{"formula": "ZrTiCu", "sg": "P4/nmm, no. 129", "case": "Hf atom occupying a Ti lattice site (Hf_Ti), 1 in 8", "xc": "r²SCAN+rVV10+SOC", "remark": "doubtful: it includes the strain energy of another functional's geometry", "ΔE_sub [eV]": -0.01}
{"formula": "AgAlSnSe₄", "sg": "Imma, no. 74", "case": "Si atom occupying an Al lattice site (Si_Al), 1 in 4", "xc": "N12", "ΔE_sub [eV]": 1.50}
{"formula": "NbMo₈", "sg": "I4/mmm, no. 139", "case": "neutral Nb antisite on the Mo site (Nb_Mo) (next to 8 Mo), 27-atom cell, Nb-rich", "xc": "SevenNet-l3i5 (machine-learned potential)", "formation energy E_f [eV]": -0.35}
{"formula": "NbWAl₆", "sg": "C2/m, no. 12", "xc": "optB88-vdW", "DOS within ~0.4 eV of E_F [states/eV per atom]": 0.390}